Simulation summary

| Crystal | Space group | System | Theory | Remark | Result |
|---|---|---|---|---|---|
| Tl2O | R-3m | hole carriers | r2SCAN+SOC | The undoped crystal's own electrons and holes change the coefficient by 10 μV/K or more up to 10¹⁸ per cm³ at 600 K and up to 10¹⁹ at 900 K, and the second set's often at heavier doping and lower temperature too. Those values, of which some even have their sign reversed, hang on the gap, and on giving electrons and holes the same relaxation time. r2SCAN usually makes a gap too narrow. HSE06 gives these bands a gap of 0.89 eV | maximum PF/τ at 300 K 59 ×10¹⁰ W/(m K² s); maximum PF/τ at 600 K 110 ×10¹⁰ W/(m K² s); maximum PF/τ at 900 K 160 ×10¹⁰ W/(m K² s) |
| Cd4Te3Se | P-43m | - | r2SCAN+rVV10 | - | pressure derivative of the highest mode frequency 7.6 cm-1/GPa; Grüneisen parameter of the highest-frequency mode 2.10; lowest mode Grüneisen parameter γ_i, excluding modes below 50 cm-1 1.1; B 45 GPa |